Computed values

Compound & Symmetry & Case & Theory & Result \\
\hline
W4LaO12 & Im-3m & - & PBEsol & V/N 13.4 Å³/atom \\
double perovskite CuSr2TeO6 (101) & - & - & r²SCAN & surface energy per unit area 1.02 J/m2 \\
Pt2Ni3Fe3 & Pmmm & neutral vacant Ni site (Va_Ni), nickel-rich environment & r²SCAN & defect formation energy 1.65 eV \\
GeSiO4 (010) & Cmmm & - & r²SCAN & surface energy per unit area 1.38 J/m2 \\